Computed values

[DFT (PBEsol)] Zn4Cd2S2TeSe3 in Cm, [001] axis strained uniaxially by +2%: average volume per atom = 24.2 Å³/atom
[HSE06+D3(BJ)] C2H4FNS in P-1 (remark: doubtful: it includes the strain energy of another functional's geometry): enthalpy of formation = -0.41 eV atom⁻¹
[r2SCAN meta-GGA] Ge3Si3C2 in Pmm2, -2.4% uniaxial strain along [001]: length of lattice vector a = 3.545 Å, lattice parameter b = 3.588 Å, unit cell dimension c = 9.861 Å, density ρ = 4.319 g cm⁻³, average nearest-neighbor distance ⟨dNN⟩ = 2.130 Å, distance from silicon to the closest atom in its first coordination shell = 2.018 Å
[r2SCAN meta-GGA] Cu2Rh3Lu3Mg in Amm2, (001) biaxial strain, ε = +0.8%: length of lattice vector a = 3.955 Å, lattice parameter b = 11.92 Å, unit cell dimension c = 6.880 Å, density ρ = 10.09 g cm⁻³, average nearest-neighbor distance ⟨dNN⟩ = 2.664 Å, distance from rhodium to the closest atom in its first coordination shell = 2.575 Å
[MACE-MPA-0 (machine-learned potential)] Hg2AuAg3O8 in P-1 (remark: without LO-TO splitting): highest optical phonon frequency at Γ = 538 1/cm
[DFT (PBEsol)] Ir3Rh2 in I4/mmm: calculated E_gap = 0.00 eV
[BEEF-vdW] BiIn2IrO8 in Cmmm: magnetic moment = 0.15 μB per atom
[DFT (PBEsol)] CdMgLi2N2 in R3m: B0 = 99 GPa
[PET-MAD-S 1.6 (machine-learned potential)] NbRu8 in I4/mmm: enthalpy of formation = 0.05 eV atom⁻¹
[DFT (PBEsol)] Ni3PdTi2HfP4 in Pm, (001) biaxial strain, ε = -1%: N(E) within ~0.4 eV of EF = 0.369 states/eV per atom, ΔE vs. the undeformed cell = 2.682 meV atom⁻¹, avg. in-plane stress (+ = tension) = -3.177 GPa
[DFT (PBEsol)] Ru2NbTi3 in P4/mmm, at the lattice parameters of Ti3NbCo2: B0 = 249 GPa
[HSEsol] SnCuPd2 in P4/mmm: θD from elastic constants = 307.2 K
[DFT-LDA] CdAg2CsF5 in Immm (remark: doubtful): hole eff. mass (directional harmonic avg.) = 2.463 m0
[vdW-DF-cx] SnZnGeO5 in C2/c (remark: doubtful): hole eff. mass (directional harmonic avg.) = 2.277 m0
[PET-OMat-S (machine-learned potential)] CuPdCo4 in P-6: B0 = 180 GPa
[SCAN+rVV10] Cr2SbTe6 in P-31m (remark: doubtful: it includes the strain energy of another functional's geometry): enthalpy of formation = -0.21 eV atom⁻¹
[GW (G0W0 from r2SCAN)] SnLa2SrO6 in R3, (0001) biaxial strain, ε = -1%: calculated smallest valence-to-conduction band gap at the same k-point = 5.819 eV
[r2SCAN meta-GGA] Cd2Zn4Mn in I4/mmm (remark: not the ground state): magnetic moment = 0.44 μB per atom
[HSE06 hybrid DFT] Y3AlO6 in R-3, at 9 GPa: calculated E_gap = 6.40 eV
[Stillinger-Weber (force field)] ZnCd2Se3 in P3m1: B0 = 58 GPa
[DFT (PBEsol)] LaIrPb2 in Cmcm: N(E) within ~0.2 eV of EF = 0.558 states/eV per atom
[PET-MAD-S 1.6 (machine-learned potential)] 2H delafossite AgInO2: G_VRH = 27.30 GPa, Young's modulus (Voigt–Reuss–Hill average) = 76.08 GPa, elastic stiffness constant C11 = 172.0 GPa, elastic stiffness constant C12 = 70.06 GPa, elastic stiffness constant C13 = 81.57 GPa, elastic stiffness constant C33 = 296.5 GPa
[HSE06 hybrid DFT] Cr3Ge in Pm-3n: calculated E_gap = 0.00 eV [experiment: band gap 0 eV (A15, a metal, no gap)]
[DFT (PBEsol)] CoPd5 in C2/m: magnetic moment = 0.64 μB per atom